Q: What does DFT (r2SCAN) give for Fe4Co4Ni5 [I4/m]?
A: The net magnetic moment μ is 1.73 Bohr magnetons per atom.

Task: estimate the DFT (r2SCAN) result for hexagonal SrLaGa4 [P6/mmm].
Answer: bulk modulus K 58 GPa

Q: What does r²SCAN+rVV10 give for monoclinic MnSbSe2Cl [C2/m]?
A: The b-axis hole effective mass is 1.7 m_0, the effective hole mass mh along the reciprocal axis a* is 1.7 m_0 and the hole effective mass along c is 9.9 m_0.

Task: estimate the DFT (r2SCAN) result for orthorhombic ScCmSe3 [Cmcm].
Answer: ΔE_hull 0.0 meV/atom, cohesion energy 5.10 eV/atom, D_calc 7.24 g/cm³, total magnetic moment 0.00 μB per formula unit and formation energy per atom including spin-orbit coupling -2.004 eV/atom

Q: What does r²SCAN+U give for tetragonal Li2SrCoO4 [I-42m]?
A: The avg. Bader charge (Li) is 0.89 e, the avg. Bader charge (Sr) is 1.60 e, the avg. Bader charge (Co) is 1.74 e and the avg. Bader charge (O) is -1.28 e.

Q: What does DFT (r2SCAN) give for tetragonal Hf5NbIn2 [I4/mmm]?
A: The avg. Bader charge (Hf) is 0.46 e, the avg. Bader charge (Nb) is -0.56 e and the avg. Bader charge (In) is -0.87 e.

Task: estimate the r²SCAN+rVV10 result for monoclinic NbAt4 [C2/m].
Answer: distance between the nearest niobium and astatine atoms 2.82 Å

Task: estimate the DFT (r2SCAN) result for orthorhombic CsNb4Cl11 [Pmma].
Answer: Vzz(Cs) -0.83 ×10²¹ V/m², Cs-site field-gradient asymmetry parameter 0.77, Cs quadrupolar coupling magnitude 0.069 MHz and highest NQR transition frequency for Cs 0.014 MHz

Task: estimate the r²SCAN+rVV10 result for monoclinic NaUCl6 [C2/m].
Answer: E_f -2.05 eV/atom

Task: estimate the r²SCAN+U result for Ruddlesden-Popper dicalcium manganate [I4_1/acd].
Answer: Mn quadrupolar coupling magnitude 1.95 MHz and highest NQR transition frequency for Mn 0.586 MHz

Q: What does r²SCAN+rVV10 give for Rb3TaPo3Se [R3m]?
A: The cohesion energy is 3.46 eV/atom, the D_calc is 5.64 g/cm³ and the formation energy per atom including spin-orbit coupling is -0.796 eV/atom.

Task: estimate the r²SCAN+rVV10 result for tetragonal La5HgTe4 [I4/m].
Answer: calculated band-gap energy 0.00 eV

Task: estimate the DFT (r2SCAN) result for tetragonal Li4Mg2HgTl [P-4m2].
Answer: daylight transmittance of a 10 nm film 56 %, spectral width of the indefinite-permittivity range 0.00 eV and interband ε2 averaged over 800–2500 nm 22

Task: estimate the DFT (r2SCAN) result for ScPdGa5 [P4/mmm].
Answer: worst-axis ρ0λ 24.5 ×10⁻¹⁶ Ω m²

Task: estimate the DFT (r2SCAN) result for ZrTaMo2 [Imm2].
Answer: real part ε1 of the complex permittivity for 633 nm light -0.78 and imaginary permittivity ε″ at 633 nm 28

Task: estimate the DFT (r2SCAN) result for Mg5Au2 [Ibam].
Answer: average Bader volume of Mg 7.3 Å3 and average Bader volume of Au 49.8 Å3